First-principles data

Calculations on the (110) surface of half-Heusler YNiBi [F-43m] (6.8 Å thick layer) with HSE06 hybrid DFT (remark: doubtful: the step to a band edge, which was taken from another method's bands, may not hold here) yield an electron work function of 3.66 eV. With DFT (PBE), we obtain for the (010) surface of B27 TiSi (3.6 Å thick layer) (remark: doubtful: it includes the strain energy of another functional's geometry) a surface energy of 1.95 J m-2. Calculations on the (100) surface of In2SbAs [P-4m2] (15.9 Å film) with DFT (PBE) yield an E_vac − E_CBM of 4.34 eV. Calculations on the (11-20) surface of B3N2P [P3m1] (5.5 Å film) with PET-OMat-S (machine-learned potential) yield a surface energy of -0.18 J m-2. Calculations on a V_Fe× center in FePd [R-3m] (32-atom supercell) with DFT (PBE) yield a DOS near E_F (about ±0.4 eV) of 1.008 states/eV per atom, a spin polarisation in the vicinity of the Fermi level of -65.07 %, a total magnetic moment per cell of 48.31 Bohr magnetons and a largest local spin magnetic moment μ_spin of 2.976 Bohr magnetons. With PET-OMat-S (machine-learned potential), we obtain for Sn2CGe [R3m] a C44 of 30.69 GPa. Calculations on a Cl_O center (next to 1 Mg and 3 Zn) in ordered Mg0.5Cd0.25Zn0.25O [P3m1] (x_Cl = 6.25%) with DFT (PBEsol) yield a computed width of the largest electronic gap close to E_F of 0.726 eV and a computed HOMO-LUMO gap of 0.000 eV. Calculations on the (100) surface of GeSi5 [Imm2] (hydrogen-terminated film, 7.7 Å thick) with DFT (PBEsol) yield a surface energy γ relative to the bulk crystal and gas-phase H2 of 0.209 J m-2.